Calculated properties

r²SCAN+D3(BJ) run on rhombohedral Te₃As₄ [R-3m] (remark: doubtful) finished: electronic DOS in a window of about ±0.4 eV centered on the Fermi energy = 0.194 states/eV per atom
LDA run on tetragonal Hf₃NbO₈ [P-4m2], (001) plane strained biaxially by -2.25% (remark: doubtful: the average over energy may be far from the value at the Fermi level itself, and can even change the other way) finished: electronic DOS in a window of about ±0.4 eV centered on the Fermi energy = 0.316 states/eV per atom
SG4 run on Tl-2212 (Ba₂CaCu₂Tl₂O₈), at 16 gigapascals finished: electronic DOS in a window of about ±0.4 eV centered on the Fermi energy = 0.154 states/eV per atom
MGGAC run on rhombohedral Hg₅Mg₂Te₇ [R-3m] (remark: doubtful) finished: electronic DOS in a window of about ±0.4 eV centered on the Fermi energy = 0.394 states/eV per atom
PBEsol+SOC run on trigonal Ti₃Ru₄Ni₂Al₃ [P-3m1], P-3m1 ordering, 67% unlike pairs finished: electronic DOS in a window of about ±0.4 eV centered on the Fermi energy = 0.492 states/eV per atom
rSCAN run on hexagonal Ga₂AlN₂As [P6₃mc] finished: electronic DOS in a window of about ±0.4 eV centered on the Fermi energy = 0.150 states/eV per atom
PBEsol run on tetragonal ZrRuCoGe [P4/nmm] finished: electronic DOS in a window of about ±0.4 eV centered on the Fermi energy = 0.539 states/eV per atom, relative energy vs. F-43m ordering = -56.39 meV/atom
rev-vdW-DF2 run on monoclinic Al₃B₃N₅Sb [Cm] finished: electronic DOS in a window of about ±0.4 eV centered on the Fermi energy = 0.163 states/eV per atom
rev-vdW-DF2 run on rhombohedral GeSi₄C₂ [R3m], (0001) plane strained biaxially by +1% finished: electronic DOS in a window of about ±0.4 eV centered on the Fermi energy = 0.159 states/eV per atom
PBEsol run on orthorhombic Ti₄Mn₂Rh₄Au₂Al₃Ga [Fmm2], -1.5% [010] uniaxial strain finished: electronic DOS in a window of about ±0.4 eV centered on the Fermi energy = 0.466 states/eV per atom, E_strained − E_unstrained = 1.786 meV/atom, uniaxial stress (tension positive) = -2.545 GPa
r2SCAN run on tetragonal La₄PS₇ [P-4m2] finished: electronic DOS in a window of about ±0.4 eV centered on the Fermi energy = 0.163 states/eV per atom
PBEsol run on monoclinic Ba₅YC₆ [C2/m], at 3 gigapascals finished: electronic DOS in a window of about ±0.4 eV centered on the Fermi energy = 1.093 states/eV per atom
r2SCAN run on orthorhombic AgCu₂GaTe₄ [Fmm2] finished: electronic DOS in a window of about ±0.4 eV centered on the Fermi energy = 0.560 states/eV per atom
LDA run on tetragonal Ta₇CrAu₄ [I4mm] finished: electronic DOS in a window of about ±0.4 eV centered on the Fermi energy = 0.642 states/eV per atom
PBEsol run on cubic CsMnC₃N₃ [Fm-3m] finished: electronic DOS in a window of about ±0.4 eV centered on the Fermi energy = 0.233 states/eV per atom, electron spin polarization in an energy window around EF = -90.30 %, largest local spin magnetic moment μ_spin = 1.443 Bohr magnetons
vdW-DF-C09 run on Hf11Ru [Immm] finished: electronic DOS in a window of about ±0.4 eV centered on the Fermi energy = 1.066 states/eV per atom